Compound, Space group, Functional, Result
CePd₂Ga₃, P6/mmm, DFT-r2SCAN, interband ε2 (0.5 eV) 67; interband ε2 (0.75 eV) 31; interband ε2 (1 eV) 27; interband ε2 (1.25 eV) 24; interband ε2 (1.5 eV) 21; interband ε2 (2 eV) 13
Pd₅AgAu₄, P4/mmm, DFT-r2SCAN, interband ε2 (0.5 eV) 22; interband ε2 (0.75 eV) 26; interband ε2 (1 eV) 24; interband ε2 (1.25 eV) 22; interband ε2 (1.5 eV) 19; interband ε2 (2 eV) 15
CrPt5Sb, P4/mmm, DFT-r2SCAN, interband ε2 (3 eV) 15; interband ε2 (5 eV) 7.2
Ti₂MoIn, P4/mmm, DFT-r2SCAN, interband ε2 (0.5 eV) 35; interband ε2 (0.75 eV) 24; interband ε2 (1 eV) 26; interband ε2 (1.25 eV) 25; interband ε2 (1.5 eV) 24; interband ε2 (2 eV) 28
ThPu₂C₂, R3̄m, DFT-r2SCAN, interband ε2 (3 eV) 11; interband ε2 (5 eV) 6.1
ordered ScIn₀.₅Al₂.₅, Amm2, DFT-r2SCAN, interband ε2 (0.5 eV) 40; interband ε2 (0.75 eV) 51; interband ε2 (1 eV) 37; interband ε2 (1.25 eV) 34; interband ε2 (1.5 eV) 33; interband ε2 (2 eV) 27
RhPdCu3, Cm, DFT-r2SCAN, interband ε2 (0.5 eV) 128; interband ε2 (0.75 eV) 79; interband ε2 (1 eV) 60; interband ε2 (1.25 eV) 45; interband ε2 (1.5 eV) 32; interband ε2 (2 eV) 20
Y₃HfAl₈, P3m1, DFT-r2SCAN, interband ε2 (3 eV) 20; interband ε2 (5 eV) 8.6
Pd7GeAs2, I4/mmm, DFT-r2SCAN, interband ε2 (0.5 eV) 78; interband ε2 (0.75 eV) 51; interband ε2 (1 eV) 55; interband ε2 (1.25 eV) 40; interband ε2 (1.5 eV) 26; interband ε2 (2 eV) 20
La2Ni3Zn2, C2/m, DFT-r2SCAN, interband ε2 (3 eV) 12; interband ε2 (5 eV) 5.4
Sr₂IrCuAl₄, Amm2, DFT-r2SCAN, interband ε2 (0.5 eV) 71; interband ε2 (0.75 eV) 53; interband ε2 (1 eV) 26; interband ε2 (1.25 eV) 22; interband ε2 (1.5 eV) 18; interband ε2 (2 eV) 9.9
Ti₃Rh₅, Pbam, DFT-r2SCAN, interband ε2 (0.5 eV) 52; interband ε2 (0.75 eV) 58; interband ε2 (1 eV) 37; interband ε2 (1.25 eV) 37; interband ε2 (1.5 eV) 33; interband ε2 (2 eV) 30
Zr₁₂Zn₃In, P4/mmm, DFT-r2SCAN, interband ε2 (3 eV) 14; interband ε2 (5 eV) 5.9
NbRh3Al2, P4/mmm, DFT-r2SCAN, interband ε2 (3 eV) 16; interband ε2 (5 eV) 8.7
TaPt₂Cu₂, C2/m, DFT-r2SCAN, interband ε2 (0.5 eV) 22; interband ε2 (0.75 eV) 20; interband ε2 (1 eV) 20; interband ε2 (1.25 eV) 28; interband ε2 (1.5 eV) 29; interband ε2 (2 eV) 27
CaLa₃Ru, Pm3̄m, DFT-r2SCAN, interband ε2 (0.5 eV) 78; interband ε2 (0.75 eV) 46; interband ε2 (1 eV) 28; interband ε2 (1.25 eV) 32; interband ε2 (1.5 eV) 19; interband ε2 (2 eV) 14
ScPd₇Ge₂, I4/mmm, DFT-r2SCAN, interband ε2 (0.5 eV) 61; interband ε2 (0.75 eV) 31; interband ε2 (1 eV) 18; interband ε2 (1.25 eV) 20; interband ε2 (1.5 eV) 24; interband ε2 (2 eV) 25
MgPd₁₂Ga₃, P4/mmm, DFT-r2SCAN, interband ε2 (0.5 eV) 68; interband ε2 (0.75 eV) 50; interband ε2 (1 eV) 34; interband ε2 (1.25 eV) 25; interband ε2 (1.5 eV) 22; interband ε2 (2 eV) 27
Sc4AgAuGa2, R-3m, DFT-r2SCAN, interband ε2 (3 eV) 11; interband ε2 (5 eV) 8.0
Ca₉In₄N, I4/m, DFT-r2SCAN, interband ε2 (3 eV) 6.4; interband ε2 (5 eV) 3.9
La₂Ga₃Ge, Pmm2, DFT-r2SCAN, interband ε2 (3 eV) 17; interband ε2 (5 eV) 9.1
Ba₂AuZnSn₂, P6̄m2, DFT-r2SCAN, interband ε2 (3 eV) 9.2; interband ε2 (5 eV) 7.1
Sc₆RuSb₂, P6̄2m, DFT-r2SCAN, interband ε2 (3 eV) 15; interband ε2 (5 eV) 8.5
Y₃AuZn₂, P4/mmm, DFT-r2SCAN, interband ε2 (0.5 eV) 40; interband ε2 (0.75 eV) 43; interband ε2 (1 eV) 26; interband ε2 (1.25 eV) 22; interband ε2 (1.5 eV) 17; interband ε2 (2 eV) 15